## C_Si + H near the 4H-SiC/SiO<sub>2</sub> interface (polar faces), in the 4H-SiC, 0.8 Å away from interface 1 with SiO<sub>2</sub>, Si face (0001)
HISS results
remark: one site in one model; one charge is only metastable; the passivant doesn't stay bonded at the defect; includes a wider rearrangement of the stack; its depth differs with its charge; the same calculation in HSE06 missed its lab check
ε(+2/+1) − E<sub>VBM</sub>, 4H-SiC: -0.51 eV

## low-density a-InGaZnO<sub>4</sub> (ρ = 5.53 g/cm³), O atom (bonded to 2 In, 1 Ga and 1 Zn; 3.94 Å from the defect) at an O vacancy holding one H (charge -1; as H on metal; the missing O was bonded to 2 In and 1 Ga; nearest metals Ga at 2.0 Å, In at 2.6 Å, In at 2.9 Å, Ga at 2.9 Å and Zn at 3.3 Å)
r2SCAN meta-GGA results
remark: such values missed their lab check; a learned potential made the glass; metals trap two of the electrons, and in HSE06 such forms are almost never as stable as charge +1
¹⁷O C_Q: 2.37 MHz
quadrupole asymmetry parameter η: 0.53

## a parallel bilayer of SnSe2 on HfSe2 with its upper layer shifted 5/12 of the cell's long diagonal from AbC CaB stacking, sites lettered from the bottom, anions in capitals, strained to a common lattice, AbC AbC is at 1/3
r²SCAN+rVV10 results
remark: not checked against measurements
stacking energy relative to AbC AbC: 10.46 meV per unit cell
interlayer separation measured between the facing planes of atoms: 3.204 Å
ΔV (top vacuum − bottom vacuum): -19.4 mV

## cyclo[CH(CH2CH3)CH2CH2CH2CH2] adsorbed on Ru/Si-terminated CsCl-type RuSi(110)
rev-vdW-DF2 results
remark: this method missed its lab check on binding energies
harmonic-oscillator adsorption free energy at 10 Pa, 200 °C: 0.51 eV
harmonic-oscillator adsorption free energy at 10 Pa, 300 °C: 0.78 eV
harmonic-oscillator adsorption free energy at 10 Pa, 400 °C: 1.04 eV

## L21 Cu<sub>2</sub>ScAl
r²SCAN + spin-orbit coupling results
remark: not checked against measurements
G/A (ballistic) across (001): 0.570 ×10¹⁵ S/m²
G/A (ballistic) across (110): 0.594 ×10¹⁵ S/m²
G/A (ballistic) across (111): 0.635 ×10¹⁵ S/m²
direction-averaged specific Sharvin conductance: 0.604 ×10¹⁵ S/m²

## GaN, Mn-on-Ga substitution, charge -1, spin 5/2, about C3v symmetry, nucleus: Mn with 4 N at 2.07 to 2.08 Å, part of the defect and with the most spin
r²SCAN on HSE06 geometries results
net spin within the atom's Voronoi cell: 4.476 electrons

## bare W(110), reaction PC4H11O3* → PC4H10O2* + HO* at a full inhibitor layer of butylphosphonic acid (bound by BuPO3H2 → PC4H10O3* + ½ H2; 5.4 per nm²), 1.48 nm² cell
transition-state theory on optB88-vdW//r²SCAN+rVV10 results
remark: r2SCAN+rVV10 missed its lab check on layers' densities and losses; an unconfirmed saddle; faster ways of decomposing weren't searched; other bonds change too; the initial surface has a lower form; the product can fall back, so it assumes a further step that takes 1 s; the products may lie far above their lowest places; with estimated vibrations
log10(r<sub>net</sub> / s⁻¹) per site at 150 °C, competing reactions neglected: 0.6
log10(r<sub>net</sub> / s⁻¹) per site at 250 °C, competing reactions neglected: 0.5
log10(r<sub>net</sub> / s⁻¹) per site at 350 °C, competing reactions neglected: 0.5
log10(r<sub>net</sub> / s⁻¹) per site at 450 °C, competing reactions neglected: 0.4

## MoO(OH)N* → MoON* + OH* on the Mo/N-terminated β-Mo<sub>2</sub>N(001) surface
harmonic transition-state theory on r²SCAN+rVV10//rev-vdW-DF2 results
remark: the same calculation in rev-vdW-DF2 missed its lab check on barriers
log10 k<sub>f</sub>(200 °C) in s⁻¹: 0.8
log10 k<sub>f</sub>(300 °C) in s⁻¹: 2.8
log10 k<sub>f</sub>(400 °C) in s⁻¹: 4.2
300 °C reverse rate constant per site at unit coverages, log10(k/s⁻¹): 9.9

## gaseous GaMe2(CF3)⁻, doublet, anion of: dimethyl(trifluoromethyl)gallium
ωB97X-D3(BJ) results
charge on the Ga atom from Hirshfeld population analysis (HPA): 0.07 e
Hirshfeld group charge of each methyl ligand: -0.31 e
net charge on the trifluoromethyl ligand from Hirshfeld population analysis: -0.44 e
unpaired spin population on gallium from Hirshfeld analysis: 0.74
Hirshfeld spin population ρ<sub>spin</sub> of each coordinated methyl group: 0.09
spin population on CF₃ (Hirshfeld): 0.08

## O-vacancy defect near the interface of an amorphous HfO<sub>2</sub> film on amorphous In<sub>2</sub>O<sub>3</sub>, 2.0 Å into the amorphous HfO2 from interface 1, total charge 0, reaction: the O vacancy + H2 → 2 H on its cations
r²SCAN + transition-state theory with a kT/h prefactor results
remark: one path at one site in one model; the H2 is bound to the site; a lower spin state wasn't relaxed; not checked against measurements
log10 of the reverse-reaction rate per second with zero-point vibrational energy correction, 125 °C: -0.6
log10 of the reverse-reaction rate per second with zero-point vibrational energy correction, 400 °C: 5.2

## gas-phase reaction BCl2(NEtMe) → BCl2(NHMe) + C2H4
CCSD(T)//PBE0-D3(BJ) results
remark: not checked against measurements
ΔH^‡(298 K), single step: 349.0 kJ/mol

## amorphous-phase Ga<sub>2</sub>O<sub>3</sub>, Ga atom (bonded to 4 O; 3.43 Å from the defect) (the higher in shift of 2 such) at an O vacancy holding one H (charge -1; as H on metal; the missing O was bonded to 4 Ga; nearest metals Ga at 1.2 Å, Ga at 1.5 Å, Ga at 3.2 Å, Ga at 3.4 Å and Ga at 3.4 Å)
r2SCAN meta-GGA results
remark: not checked against measurements; a learned potential made the glass; metals trap two of the electrons, and in HSE06 such forms are almost never as stable as charge +1; without the cell's charged background, about 0.2 eV higher per unit of positive charge; with the core hole its sign may differ
initial-state chemical shift of the Ga 1s binding energy from its mean in the defect-free film: 0.35 eV
defect-induced initial-state shift in the Ga 1s binding energy of the same atom: 0.09 eV

## bare α-Al2O3(0001), ordered monolayer of the carboxylic acid C12H22O2 (R-COOH → RCOO* + H*, R = undec-10-enyl, H* on a surface anion), 2.56 molecules per nm², 1 per cell
r²SCAN+rVV10 on rev-vdW-DF2 geometries results
remark: this kind of calculation missed its lab check; such changes were mostly too negative
coating-induced vacuum level shift without band bending: -1.06 eV

## the gas-phase ligand exchange MoH2Cp2 + SiH2I2 → MoHCp2I + SiH3I
PW6B95-D3(BJ)//ωB97X-D3(BJ) results
remark: not checked against measurements
ΔH<sub>r</sub>(T = 298 K): -15.9 kJ/mol

## ionization equilibrium [Mn(HO<sub>2</sub>)(H<sub>2</sub>O)<sub>5</sub>]⁺ ⇌ H⁺ + [Mn(HO<sub>2</sub>)(OH)(H<sub>2</sub>O)<sub>4</sub>] in aqueous media, ligand, in any protonation state: peroxide
r²SCAN-D4/SMD//B3LYP-D4 with no outer waters and a literature proton hydration energy results
remark: the same calculation in ωB97M-V/SMD missed its lab check; the method's mean absolute error on like measurements is 4.0 log units
acid dissociation constant (pKa) at 25 °C: 12.8

## fluorinated (001) surface of monoclinic ZrO<sub>2</sub> with a bridging F coverage of 7.5 nm⁻², surface Zr atom (bonded to 5 O and 2 F; 1.4 Å below the surface's top heavy atom; one of 4 alike)
r²SCAN ΔSCF on r²SCAN+rVV10 geometries results
remark: its lab check passed, but had no case like this; its calibration, in a metal, may not carry over; less sure for a transition metal in a compound
Zr 3d5/2 ionization potential (IP, relative to vacuum, aligned to one experimental line): 188.08 eV

## Ge, substitutional S dopant, μ<sub>tot</sub>(q = +1) = 1 μB, μ<sub>tot</sub>(q = 0) = 0 μB
DD-r²SCAN + one-dimensional multiphonon theory with HSE06 coupling results
remark: it has rearranged away from the named sites; the carrier changes its orbital on the way; one vibration describes it poorly; such values missed their lab check badly, and real capture can be far faster
direct MPE hole capture cross section at 300 K (initial charge 0): 8.5e-15 cm²

## gas-phase reaction TeMeBr → TeMe + Br
ωB97M-V//PBE0-D3(BJ) in PySCF results
remark: spin-orbit coupling is treated only roughly
bond dissociation energy at 298 K (as an enthalpy): 201.6 kJ/mol

## Ir (space group Fm-3m), free-standing 0.68 nm thick (110) film, 5 atomic layers, with 9.5 N atoms/nm² adsorbed in an ordered layer on the top face
PBEsol on rescaled r²SCAN geometries results
electronic density of states D(E<sub>F</sub>) per atom of the conducting material: 1.44 states/(eV atom)

## dissociative ionization of gaseous AsS<sub>2</sub> into AsS + S⁺ + 2 e⁻ by electron impact
PBE0-D3(BJ)//ωB97X-D3(BJ) results
remark: not checked against measurements
thermodynamic energy threshold E<sub>thr</sub> at 0 K: 13.16 eV

## solid Ti(C5H5)2(CH3Se)2 (CH3Se has SMILES C[Se-]), molecular solid, space group P41212, 4 formula units in the primitive cell
rev-vdW-DF2 results
remark: this method missed its lab check on differences between like compounds; melting and decomposition are ignored; this method overstates metal-organics' vapor pressures, on average over tenfold; this functional's sublimation energies depend on the pseudopotentials
log10 of the vapor pressure in Pa at 25 °C: -5.5
log10 of the vapor pressure in Pa at 150 °C: 0.7
log10 of the vapor pressure in Pa at 200 °C: 2.2
log10 of the vapor pressure in Pa at 250 °C: 3.5
solid–vapour equilibrium temperature at 1 Torr: 469 K

## AlF<sub>3</sub>/α-AlF<sub>3</sub>(01-12) with one AlF<sub>3</sub> unit added, reaction Al* + F* + SiH4(g) → AlH* + SiH3F(g) at the added Al atom (originally bonded to 5 F), 1.92 nm^2 surface supercell
HSE06-D3(BJ)//r²SCAN+rVV10 results
remark: not checked against measurements
ligand uptake energy (negative = exothermic): 0.56 eV

## 2×2 Al adatom structure of clean AlN(0001), reaction GeH4(g) → GeH3* + H* (dissociative adsorption; GeH3 goes to the Al rest atom and H to the Al adatom) at an adatom and the nearest rest atom (bare Al and bare Al), periodic surface cell, 1.00 nm²
rev-vdW-DF2//r²SCAN+rVV10 results
remark: r2SCAN+rVV10 missed its lab check on barriers; one fragment hasn't reached its own site
activation barrier from the adsorbed state: 0.21 eV
apparent activation energy (TS relative to the separated reactants): -0.25 eV
E<sub>a</sub>,overall (largest energy increase from any state to a later one): 0.21 eV

## clean (111) surface of copper, tetrakis(dimethylamido)hafnium adsorbed on a full inhibitor layer of diethyl sulfide (bound by Et2S → C4H9S* + ½ H2; 2.7 per nm²), simulation cell cross-section 1.48 nm²
rev-vdW-DF2//r²SCAN+rVV10 results
remark: not checked against measurements
adsorption energy for molecular (undissociated) adsorption, negative if favorable: -0.64 eV

## pristine ruthenium (0001) substrate, surface Ru atom (bonded to 9 Ru, and to C and S of the adsorbate; 0.2 Å above the adsorbate-free surface's top heavy atom) beside reacted thiophene (rearranged), θ = 0.99 nm⁻²
r²SCAN ΔSCF on r²SCAN+rVV10 geometries results
remark: its lab check passed, but had no case like this; other products may be lower
E<sub>B</sub>(Ru 3d5/2) (E<sub>F</sub> = 0, calibrated to one experimental line): 279.93 eV
Ru 3d5/2 relative binding energy (substrate line set to zero): -0.07 eV
Ru 3d5/2 initial-state shift vs. the substrate line: -0.13 eV
Ru 3d5/2 core-level shift from the substrate line (final-state part only): 0.06 eV

## pristine β-Si<sub>3</sub>N<sub>4</sub>(0001), intact adsorbed PH3, θ = 0.67 nm⁻²
r²SCAN on r²SCAN+rVV10 geometries results
remark: the surface is metastable, as it has a lower form; at best metastable, as a reacted form is lower
adsorbate-induced VL shift vs. the surface before adsorption: -0.69 eV

## aqueous cleavage of the Si-O bond of Si(CH=CH2)(OH)2-OSiH3 (a cluster model of a low-k film or a silane's monolayer) by acid hydrolysis with H3O⁺, 3 additional explicit H₂O, etchant at 1 mol L⁻¹, associative reaction path
PBE0-D3(BJ)/SMD//B3LYP-D4 results
remark: this method missed its lab check; probably too high, as the hydronium must stay beside the bond
free energy of the pre-reaction complex with respect to the isolated reactants at 25 °C: 27.1 kJ/mol
ΔG‡(TS1) relative to separated reactants (Si–O formation + 2 H transfers, 25 °C): 86.8 kJ/mol
relative Gibbs energy of the intermediate adduct (25 °C, separated reactants taken as zero): 84.7 kJ/mol
ΔG<sub>PC</sub> relative to isolated reactants (T = 25 °C): 40.9 kJ/mol

## monoclinic P21/c ZrO<sub>2</sub> with 6.25% cation-site Sr doping and 3.12% of O sites vacant for charge compensation, lattice-matched to the polar phase's (001) plane under -2% biaxial strain, own minimum-energy orientation, cation disorder from a single Zr<sub>30</sub>Sr<sub>2</sub>O<sub>62</sub> SQS
r²SCAN+rVV10 results
volume/cation: 34.60 Å^3
(σ<sub>xx</sub> + σ<sub>yy</sub>)/2 with z along the plane normal, tensile positive: -8.2 GPa

## organosilicate glass (SiCOH) with CH3/Si = 1 (Si<sub>22</sub>C<sub>22</sub>O<sub>33</sub>H<sub>66</sub> model), reaction Si-O + HF → Si-F + H-O of one molecule with one Si-O bond, for one representative 1.62 Å Si–O bond, attacked Si coordinated by 3 O and 1 C, leaving O by 2 Si, Si–O–Si angle 150°
r²SCAN+rVV10 results
remark: not checked against measurements; the glass is a bond-switching model
pre-reactive complex energy relative to the separated reactants (free molecule and empty glass): -0.52 eV

## second transition state in the aqueous cleavage of the Si-Si bond of Si(SiH3)(OH)2-SiH3 (a cluster model of silicon) by F⁻, 3 further explicit waters, etchant at 1 mol/L, associative path; at this point: Si-Si breaks
ωB97M-V/SMD//B3LYP-D4 results
Si-Si WBO (bond to leaving group): 0.25
intrinsic atomic orbital (IAO) charge on the Si center: 1.49 e
IAO charge q(Si) of the leaving atom: -0.24 e

## an O vacancy in amorphous Ga-Zn oxide (Ga:Zn = 1:2), 156-atom sample no. 7, Fermi level at the conduction band minimum, against ½O2
HISS results
remark: a learned potential made the glass; not checked against measurements
E<sub>f</sub> at the most stable site (q = +2): 3.96 eV
E<sub>f</sub> at the most stable site (q = 0): 3.16 eV

## Si, complex of the Fe interstitial and a substitutional B dopant, charge 0, spin 3/2, about C3v symmetry, nucleus: B with 4 Si at 2.07 to 2.13 Å and 1 Fe at 2.26 Å, part of the defect, 2.26 Å from the atom with the most spin
DD-PBE0 on HSE06 geometries results
¹¹B Fermi contact term A<sub>iso</sub>: -3.87 MHz
dipolar hyperfine coupling T of ¹¹B (A∥ = a<sub>iso</sub> + 2T): 0.88 MHz
C<sub>Q</sub>(¹¹B): -0.35 MHz
net spin within the atom's Voronoi cell: 0.039 electrons